Computed values

formula & symmetry & case & theory & remark & result \\
\hline
CdTe & - & +3% uniaxial strain along [001] & PBEsol & - & energy relative to the unstrained cell 2.239 meV/atom; uniaxial stress, positive in tension 0.776 GPa \\
InSn & P4/mmm & +2% uniaxial strain along [100], other dimensions held & r2SCAN+SOC & doubtful & energy relative to the unstrained cell 2.858 meV/atom \\
SnGeSe4 & C2/m & +1.5% biaxial strain in the (100) plane & optB88-vdW & - & energy relative to the unstrained cell 3.052 meV/atom; mean in-plane stress, positive in tension 1.141 GPa \\
rhombohedral Zn3S2Se & R3m & +1.5% biaxial strain in the (0001) plane & r2SCAN & - & energy relative to the unstrained cell 4.028 meV/atom; mean in-plane stress, positive in tension 2.173 GPa \\
ZrSi2C3 & Imm2 & -2.4% biaxial strain in the (100) plane & r2SCAN-L & - & energy relative to the unstrained cell 21.07 meV/atom; mean in-plane stress, positive in tension -11.64 GPa \\
hexagonal NiO2 & P6_3mc & +0.75% biaxial strain in the (0001) plane & rVV10 & doubtful: it relaxed to a cell whose proportions differ from the given one's by over 8% & energy relative to the unstrained cell 1.380 meV/atom; mean in-plane stress, positive in tension 2.915 GPa \\
tetragonal GeSi5 & I-4m2 & -3% uniaxial strain along [110], other dimensions held & Tersoff (force field) & - & energy relative to the unstrained cell 8.412 meV/atom; uniaxial stress, positive in tension -4.444 GPa \\
orthorhombic InAl3P3Sb & Pmm2 & +1.5% biaxial strain in the (001) plane & r2SCAN-L & - & energy relative to the unstrained cell 3.098 meV/atom; mean in-plane stress, positive in tension 1.581 GPa \\
trigonal RbAg3Te2 & P-3m1 & +0.8% biaxial strain in the (0001) plane & r2SCAN & - & energy relative to the unstrained cell 0.336 meV/atom; mean in-plane stress, positive in tension 0.180 GPa \\
tetragonal CsRbCd2P2 & P4mm & +1.6% biaxial strain in the (001) plane, other dimensions held & LDA & - & energy relative to the unstrained cell 3.232 meV/atom; mean in-plane stress, positive in tension 1.302 GPa \\
orthorhombic Ba2Ta2O7 & Imma & +1.2% shear strain between [001] and [010] & vdW-DF2 & - & energy relative to the unstrained cell 0.624 meV/atom; shear stress 1.055 GPa \\
rhombohedral Al4C3 & R-3m & +3% uniaxial strain along [11-20], other dimensions held & PET-MAD-S 1.6 (machine-learned potential) & - & energy relative to the unstrained cell 9.473 meV/atom; uniaxial stress, positive in tension 8.557 GPa \\
tetragonal LaLuCu2O2Se2 & P4mm & -1% biaxial strain in the (100) plane & r2SCAN & - & energy relative to the unstrained cell 1.836 meV/atom; mean in-plane stress, positive in tension -1.756 GPa \\
MgS & P42/mnm & +2% biaxial strain in the (110) plane & PET-MAD-S 1.6+D3(BJ) (machine-learned potential) & - & energy relative to the unstrained cell 5.176 meV/atom; mean in-plane stress, positive in tension 1.824 GPa \\
SrAl4S7 & C2/c & +1% uniaxial strain along [010] & PBEsol & - & energy relative to the unstrained cell 0.388 meV/atom; uniaxial stress, positive in tension 0.517 GPa \\
HgCN2 & P21/c & +2.4% uniaxial strain along [001] & r2SCAN+rVV10 & - & energy relative to the unstrained cell 0.591 meV/atom; uniaxial stress, positive in tension 0.526 GPa \\
ZnSe & - & -1.5% uniaxial strain along [001] & SOGGA & - & energy relative to the unstrained cell 0.797 meV/atom; uniaxial stress, positive in tension -0.706 GPa \\
rhombohedral HgBe3S3Se & R3m & -2% uniaxial strain along [11-20] & r2SCAN & - & energy relative to the unstrained cell 2.425 meV/atom; uniaxial stress, positive in tension -2.247 GPa \\
CeSnO4 & P4/mmm & -4.5% biaxial strain in the (001) plane & r2SCAN+D3(BJ)-ATM & - & energy relative to the unstrained cell 77.58 meV/atom; mean in-plane stress, positive in tension -24.13 GPa \\
monoclinic CuAgGeS2Te & Cm & +3% biaxial strain in the (010) plane & N12 & - & energy relative to the unstrained cell 12.41 meV/atom; mean in-plane stress, positive in tension 3.056 GPa \\
trigonal WMo3Se4Te4 & P3m1 & +2.25% shear strain between [1-100] and [11-20] & r2SCAN+D3(BJ) & - & energy relative to the unstrained cell 2.249 meV/atom; shear stress 1.399 GPa \\
orthorhombic Al2In2N2PAs & Pmm2 & +2% biaxial strain in the (100) plane & MACE-MPA-0 (machine-learned potential) & doubtful: it relaxed to a cell whose proportions differ from the given one's by over 8% & energy relative to the unstrained cell 5.451 meV/atom; mean in-plane stress, positive in tension 2.478 GPa \\
monoclinic BaHfP2O8 & C2/m & +1.5% uniaxial strain along [001], other dimensions held & PBEsol & - & energy relative to the unstrained cell 1.132 meV/atom; uniaxial stress, positive in tension 1.608 GPa \\
rhombohedral LiScAlBiO6 & R3 & +1.5% uniaxial strain along [1-100] & r2SCAN & - & energy relative to the unstrained cell 1.436 meV/atom; uniaxial stress, positive in tension 2.775 GPa \\